* monoclinic MgCuSTe (space group Cc, no. 9): HSE06 (remark: doubtful: it includes the strain energy of another functional's geometry) formation energy from the elements -0.63 eV per atom